Calculated properties

Na$_2$BrCl [P4/mmm] / DFT (PBEsol) / longitudinal wave velocity of the polycrystalline aggregate: 3.883 km/s / transverse sound velocity v$_t$ of the polycrystalline aggregate: 2.209 km/s / Θ$_D$ (elastic): 253.6 K
Rb$_4$I$_3$Br [Pm-3m] / DFT (PBEsol) / longitudinal wave velocity of the polycrystalline aggregate: 2.311 km/s / transverse sound velocity v$_t$ of the polycrystalline aggregate: 1.253 km/s / Θ$_D$ (elastic): 115.6 K